Computed values

non-crystalline Ge0.16As0.18Te0.11Se0.55; r²SCAN with HSE06's shift (remark: a learned potential made the glass); refractive index at a wavelength of 1550 nm 2.831
non-crystalline Ge0.06Si0.11Sb0.47Te0.36; r²SCAN with HSE06's shift (remark: a learned potential made the glass); refractive index at a wavelength of 1550 nm 5.054
non-crystalline Ge0.32Se0.47S0.21; r²SCAN with HSE06's shift (remark: a learned potential made the glass); refractive index at a wavelength of 1550 nm 2.342
amorphous Si42Se31Te27; r²SCAN with HSE06's shift (remark: a learned potential made the glass); refractive index at a wavelength of 1550 nm 2.605
non-crystalline Ge0.32Te0.35S0.33; r²SCAN with HSE06's shift (remark: a learned potential made the glass); refractive index at a wavelength of 1550 nm 3.317
non-crystalline Ge0.34Sb0.27Se0.39; r²SCAN with HSE06's shift (remark: a learned potential made the glass); refractive index at a wavelength of 1550 nm 4.440
amorphous As27Se65S8; r²SCAN with HSE06's shift (remark: a learned potential made the glass); refractive index at a wavelength of 1550 nm 2.770
non-crystalline Ge0.29Si0.19Te0.52; r²SCAN with HSE06's shift (remark: a learned potential made the glass); refractive index at a wavelength of 1550 nm 4.036
non-crystalline Ge–Se–S (30 at.% Ge, 40 at.% Se and 30 at.% S); r²SCAN with HSE06's shift (remark: a learned potential made the glass); refractive index at a wavelength of 1550 nm 2.212
amorphous Ge37Sb14Te39Se10; r²SCAN with HSE06's shift (remark: a learned potential made the glass); refractive index at a wavelength of 1550 nm 4.737
non-crystalline Si0.38Te0.32Se0.3; r²SCAN with HSE06's shift (remark: a learned potential made the glass); refractive index at a wavelength of 1550 nm 2.483
non-crystalline Ge0.11As0.4Te0.49; r²SCAN with HSE06's shift (remark: a learned potential made the glass); refractive index at a wavelength of 1550 nm 4.082
non-crystalline Ge0.26Te0.74; r²SCAN with HSE06's shift (remark: a learned potential made the glass); refractive index at a wavelength of 1550 nm 4.453
amorphous Ge48Se39Te13; r²SCAN with HSE06's shift (remark: a learned potential made the glass); refractive index at a wavelength of 1550 nm 3.867
non-crystalline Ge0.21Sb0.43Se0.36; r²SCAN with HSE06's shift (remark: a learned potential made the glass); refractive index at a wavelength of 1550 nm 4.519
non-crystalline Ge0.25Sb0.05Te0.53S0.17; r²SCAN with HSE06's shift (remark: a learned potential made the glass); refractive index at a wavelength of 1550 nm 3.659
non-crystalline As0.21Sb0.32Te0.47; r²SCAN with HSE06's shift (remark: a learned potential made the glass); refractive index at a wavelength of 1550 nm 4.891
non-crystalline Ag0.1As0.35Se0.55; r²SCAN with HSE06's shift (remark: a learned potential made the glass); refractive index at a wavelength of 1550 nm 3.310
non-crystalline Ge0.14As0.08Te0.78; r²SCAN with HSE06's shift (remark: a learned potential made the glass); refractive index at a wavelength of 1550 nm 4.467
non-crystalline As0.07Se0.93; r²SCAN with HSE06's shift (remark: a learned potential made the glass); refractive index at a wavelength of 1550 nm 2.621
non-crystalline In0.17Si0.19Se0.64; r²SCAN with HSE06's shift (remark: a learned potential made the glass); refractive index at a wavelength of 1550 nm 2.364
non-crystalline Ge0.49Sb0.06Te0.18Se0.27; r²SCAN with HSE06's shift (remark: a learned potential made the glass); refractive index at a wavelength of 1550 nm 4.225
non-crystalline Ge0.23Sb0.18Te0.18Se0.41; r²SCAN with HSE06's shift (remark: a learned potential made the glass); refractive index at a wavelength of 1550 nm 3.429
non-crystalline Si0.3Se0.32S0.38; r²SCAN with HSE06's shift (remark: a learned potential made the glass); refractive index at a wavelength of 1550 nm 1.964
non-crystalline Ge0.32Sb0.27Te0.27Se0.14; r²SCAN with HSE06's shift (remark: a learned potential made the glass); refractive index at a wavelength of 1550 nm 4.867
non-crystalline Ge0.13As0.42Se0.45; r²SCAN with HSE06's shift (remark: a learned potential made the glass); refractive index at a wavelength of 1550 nm 2.952
non-crystalline Ga0.21As0.47Se0.1S0.22; r²SCAN with HSE06's shift (remark: a learned potential made the glass); refractive index at a wavelength of 1550 nm 3.260
non-crystalline Ge0.05Sb0.25Te0.7; r²SCAN with HSE06's shift (remark: a learned potential made the glass); refractive index at a wavelength of 1550 nm 5.154
non-crystalline Ge0.17Te0.45Se0.38; r²SCAN with HSE06's shift (remark: a learned potential made the glass); refractive index at a wavelength of 1550 nm 3.536
non-crystalline Si0.16As0.45Se0.39; r²SCAN with HSE06's shift (remark: a learned potential made the glass); refractive index at a wavelength of 1550 nm 2.778
non-crystalline Si0.15Se0.53S0.32; r²SCAN with HSE06's shift (remark: a learned potential made the glass); refractive index at a wavelength of 1550 nm 2.213
non-crystalline As0.27Se0.42S0.31; r²SCAN with HSE06's shift (remark: a learned potential made the glass); refractive index at a wavelength of 1550 nm 2.611